DFT results

Calculations on Ca2Y2CuAu3Si4 [P-3m1, #164] with r2SCAN yield a compression modulus of 86 GPa.

Calculations on NaP [P212121] with HSE06 yield a calculated E_g of 1.57 eV.

With r2SCAN, we obtain for CaScGaSiO6 [P2_1/c, #14] a compression modulus of 120 GPa.

With RPBE, we obtain for the YPt5Si (001) surface [P4/mmm, #123] a ΔE_ads(CO) at the RPBE level of -0.98 eV.

Calculations on NaTl5Ag4S10 [I-4] with HSE06 yield a calculated E_g of 0.65 eV.

With r2SCAN, we obtain for CaCu5V2O12 [Pn-3, #201] a density of 5.63 g/cm³, an energy above the convex hull of competing phases of 79 meV atom⁻¹, an E_coh per atom of 4.83 eV/atom and a total DOS at the Fermi energy of 0.23 per eV per atom.

Calculations on InAlSe3 [Cc, #9] with r2SCAN yield a ΔE_f of -0.86 eV/atom.

With r²SCANh, we obtain for Cd7InP16 [P1, #1] a calculated E_g of 0.51 eV.

Calculations on Be8Ge8BiP15 [P1, #1] with r2SCAN yield a volume of 18.0 Å³ per atom.

Calculations on V2Mo2O11 [Pmn2_1, #31] with r2SCAN yield a ΔE_f of -2.23 eV/atom.

With HSE06, we obtain for Cu8Mo3O16(SO4) [Pm, #6] a ΔE_f of -1.25 eV/atom.

Calculations on YTaSb2O7 [C222_1, #20] with a learned potential, on slabs that it relaxed and DFT didn't yield a ⟨γ⟩_Wulff (MLIP-relaxed slabs, not DFT-relaxed) of 0.56 J/m^2, an area fraction of the dominant facet family in the Wulff shape (MLIP-relaxed slabs, no DFT relaxation) of 36 %, a flatness of the Wulff construction from slabs optimized with a machine-learned interatomic potential and not with DFT of 1.75, an elongation of the Wulff construction from slabs optimized with a machine learning interatomic potential but not with DFT of 1.06 and a Wulff particle sphericity Ψ (surface slabs relaxed by a machine-learning force field, not DFT) of 0.85.

With r²SCAN+U, we obtain for Zn2Mn3O8 [P4_332, #212] a G of 60 GPa and a Young's modulus of elasticity of 161 GPa.

With r2SCAN, we obtain for the ordered Hf0.5Zr0.5NI0.5Br0.5 (001) surface [P2_1/m, #11] an ionization potential of 5.89 eV.

Calculations on Mg4ZnO5 [C2/m] with r2SCAN yield a density of 4.32 g/cm³ and an E_coh per atom of 4.94 eV/atom.

Calculations on Cd2BeO3 [Cmc2_1, #36] with r2SCAN yield a compression modulus of 138 GPa.